Mg2CdGeO4 in Cm was studied in r2SCAN meta-GGA, where its avg. NN distance at the Cd site (5 neighbors) equals 2.231 Å.

Within GGA-PBEsol, ordered PbCdS0.5Se1.5 in Cm is found to have an avg. NN distance at the Cd site (5 neighbors) of 2.793 Å.